First-principles data

uncovered (110) face of tungsten, surface W atom (bonded to 10 W, and to Cl of the adsorbate; level with the adsorbate-free surface's top heavy atom; one of 2 alike) beside reacted ClF3 (split into Cl (on W) and 3 × F (on W)), coverage 0.88 per nm² by PBEsol ΔSCF on r²SCAN+rVV10 geometries (remark: its lab check passed, but had no case like this; other products may be lower) -> core-level W 4f7/2 binding energy (from the Fermi level, calibrated to one measured line) 31.22 eV, core-level W 4f7/2 binding-energy shift (relative to the substrate's own line) -0.17 eV